Q: What does r²SCAN+rVV10 give for NbW3CoNi3Ge4 (Pm)?
A: The volume is 13.4 A^3/atom.

Q: What does r²SCAN give for I on the Se site (next to 3 Cr and 1 Cu) in AlCr₄CuSe₈ (F4̄3m) (I doping level: 12.5%)?
A: The a is 10.65 Å, the average of the 4 shortest interatomic distances from the doping site is 2.743 Å and the relative change in mean atomic volume is 4.737 %.